Task: estimate the r2SCAN result for amorphous YO1.09N0.27 in contact with 1L-WSe2 (remark: a learned potential made the glass; this method failed its lab check).
Answer: gate dielectric density 4.859 g/cm3 and gate dielectric optical permittivity ε_opt 4.306

Task: estimate the r2SCAN result for amorphous Si0.8Al0.2O1.9 on monolayer WSe2 (remark: a learned potential made the glass; this method failed its lab check).
Answer: gate dielectric density 2.261 g/cm3 and gate dielectric optical permittivity ε_opt 2.173

Task: estimate the r2SCAN result for amorphous Si0.8B0.2O1.9 in contact with 4H-SiC (remark: a learned potential made the glass).
Answer: gate dielectric density 2.177 g/cm3 and gate dielectric optical permittivity ε_opt 2.142

Q: What does r2SCAN give for amorphous AlDyO3 on 4H-SiC (remark: a learned potential made the glass)?
A: The gate dielectric density is 5.962 g/cm3 and the gate dielectric optical permittivity ε_opt is 3.272.

Q: What does r2SCAN give for amorphous Sm0.8Si0.2O1.37N0.15 in contact with Ge (remark: a learned potential made the glass; this method failed its lab check)?
A: The gate dielectric density is 6.426 g/cm3 and the gate dielectric optical permittivity ε_opt is 3.899.

Task: estimate the r2SCAN result for amorphous Y0.6Lu0.4O1.5 in contact with GaP (remark: a learned potential made the glass; this method failed its lab check).
Answer: gate dielectric density 6.695 g/cm3 and gate dielectric optical permittivity ε_opt 3.752

Task: estimate the r2SCAN result for amorphous SnxSi1−xO2 (x = 0.8) in contact with GaN (remark: a learned potential made the glass).
Answer: gate dielectric density 5.012 g/cm3 and gate dielectric optical permittivity ε_opt 3.361

Task: estimate the r2SCAN result for amorphous Si3N4 in contact with 1L-WS2 (remark: a learned potential made the glass; this method failed its lab check).
Answer: gate dielectric density 2.773 g/cm3 and gate dielectric optical permittivity ε_opt 3.871

Q: What does r2SCAN give for amorphous Y2O3 in contact with Si3Ge (remark: a learned potential made the glass; this method failed its lab check)?
A: The gate dielectric density is 4.997 g/cm3 and the gate dielectric optical permittivity ε_opt is 3.810.

Q: What does r2SCAN give for amorphous Mg0.9B0.1O1.05 in contact with GaN (remark: a learned potential made the glass)?
A: The gate dielectric density is 2.822 g/cm3 and the gate dielectric optical permittivity ε_opt is 2.796.

Q: What does r2SCAN give for amorphous P2Zr2O9 in contact with GaAs (remark: a learned potential made the glass; this method failed its lab check)?
A: The gate dielectric density is 3.295 g/cm3 and the gate dielectric optical permittivity ε_opt is 2.894.

Q: What does r2SCAN give for amorphous HfxSi1−xO2 (x = 0.7) in contact with 4H-SiC (remark: a learned potential made the glass)?
A: The gate dielectric density is 6.655 g/cm3 and the gate dielectric optical permittivity ε_opt is 3.374.

Q: What does r2SCAN give for amorphous Zr0.8Si0.2O2 on 4H-SiC (remark: a learned potential made the glass)?
A: The gate dielectric density is 4.483 g/cm3 and the gate dielectric optical permittivity ε_opt is 3.846.

Q: What does r2SCAN give for amorphous Al0.5Ta0.5O1.45N0.36 on 4H-SiC (remark: a learned potential made the glass)?
A: The gate dielectric density is 5.864 g/cm3 and the gate dielectric optical permittivity ε_opt is 3.934.

Q: What does r2SCAN give for amorphous Ti0.6Sr0.4O1.6 in contact with GaN (remark: a learned potential made the glass)?
A: The gate dielectric density is 3.803 g/cm3 and the gate dielectric optical permittivity ε_opt is 3.716.

Q: What does r2SCAN give for amorphous AlPrO3 on GaN (remark: a learned potential made the glass)?
A: The gate dielectric density is 4.974 g/cm3 and the gate dielectric optical permittivity ε_opt is 3.453.

Q: What does r2SCAN give for amorphous Zr0.7Al0.3O1.85 in contact with GaN (remark: a learned potential made the glass)?
A: The gate dielectric density is 4.710 g/cm3 and the gate dielectric optical permittivity ε_opt is 4.056.

Task: estimate the r2SCAN result for amorphous ZrO2 in contact with InGaP2 (remark: a learned potential made the glass; this method failed its lab check).
Answer: gate dielectric density 5.262 g/cm3 and gate dielectric optical permittivity ε_opt 4.525

Q: What does r2SCAN give for amorphous Hf0.8Y0.2O1.16N0.5 on monolayer WS2 (remark: a learned potential made the glass; this method failed its lab check)?
A: The gate dielectric density is 8.678 g/cm3 and the gate dielectric optical permittivity ε_opt is 4.968.

Q: What does r2SCAN give for amorphous GeSiO4 in contact with 4H-SiC (remark: a learned potential made the glass)?
A: The gate dielectric density is 2.996 g/cm3 and the gate dielectric optical permittivity ε_opt is 2.359.

Q: What does r2SCAN give for amorphous Ca0.6Si0.4O1.4 in contact with 4H-SiC (remark: a learned potential made the glass)?
A: The gate dielectric density is 2.735 g/cm3 and the gate dielectric optical permittivity ε_opt is 2.666.

Task: estimate the r2SCAN result for amorphous Y0.6Ge0.4O1.7 in contact with 4H-SiC (remark: a learned potential made the glass).
Answer: gate dielectric density 4.705 g/cm3 and gate dielectric optical permittivity ε_opt 3.373

Task: estimate the r2SCAN result for amorphous ZrxHf1−xO2 (x = 0.8) in contact with SiGe (remark: a learned potential made the glass; this method failed its lab check).
Answer: gate dielectric density 6.106 g/cm3 and gate dielectric optical permittivity ε_opt 4.510

Task: estimate the r2SCAN result for amorphous Hf0.6Si0.4O1.22N0.52 on 4H-SiC (remark: a learned potential made the glass).
Answer: gate dielectric density 6.649 g/cm3 and gate dielectric optical permittivity ε_opt 3.990

Task: estimate the r2SCAN result for amorphous Si0.8Sr0.2O1.8 in contact with SiGe (remark: a learned potential made the glass; this method failed its lab check).
Answer: gate dielectric density 2.600 g/cm3 and gate dielectric optical permittivity ε_opt 2.250

Task: estimate the r2SCAN result for amorphous Mg0.9B0.1O0.76N0.19 in contact with Ge (remark: a learned potential made the glass; this method failed its lab check).
Answer: gate dielectric density 2.680 g/cm3 and gate dielectric optical permittivity ε_opt 3.116

Q: What does r2SCAN give for amorphous Mg0.6Zr0.4O1.4 in contact with Ga2AsP (remark: a learned potential made the glass; this method failed its lab check)?
A: The gate dielectric density is 4.091 g/cm3 and the gate dielectric optical permittivity ε_opt is 3.584.

Task: estimate the r2SCAN result for amorphous Be0.6Ta0.4O1.6 in contact with GaN (remark: a learned potential made the glass).
Answer: gate dielectric density 5.377 g/cm3 and gate dielectric optical permittivity ε_opt 3.354

Q: What does r2SCAN give for amorphous Be0.5Hf0.5O0.91N0.39 in contact with 1L-MoS2 (remark: a learned potential made the glass; this method failed its lab check)?
A: The gate dielectric density is 7.289 g/cm3 and the gate dielectric optical permittivity ε_opt is 4.401.

Task: estimate the r2SCAN result for amorphous Lu0.7Zr0.3O1.65 in contact with 4H-SiC (remark: a learned potential made the glass).
Answer: gate dielectric density 8.096 g/cm3 and gate dielectric optical permittivity ε_opt 3.914

Task: estimate the r2SCAN result for amorphous BO1.09N0.27 in contact with GaN (remark: a learned potential made the glass).
Answer: gate dielectric density 1.680 g/cm3 and gate dielectric optical permittivity ε_opt 2.234

Task: estimate the r2SCAN result for amorphous P0.6Si0.4O1.67N0.42 on Si (remark: a learned potential made the glass; this method failed its lab check).
Answer: gate dielectric density 2.101 g/cm3 and gate dielectric optical permittivity ε_opt 2.253